At the DFT-r2SCAN level, an O atom (bonded to 3 Ga; 3.35 Å from the defect) at interstitial H (charge -1; as H on metal; nearest metals In at 1.8 Å, Zn at 2.0 Å, Ga at 2.9 Å, Ga at 3.0 Å and Ga at 3.2 Å) in amorphous InGaZnO4 (remark: not checked against measurements; a learned potential made the glass; usually not the lowest form at this charge; includes a lasting rearrangement of the glass; without the cell's charged background, about 0.2 eV higher per unit of positive charge; with the core hole its sign may differ) shows an initial-state O 1s core-level shift (CLS) from the mean O binding energy in the defect-free film of 0.26 eV and a change in the atom's initial-state O 1s binding energy on introducing the defect of -0.04 eV.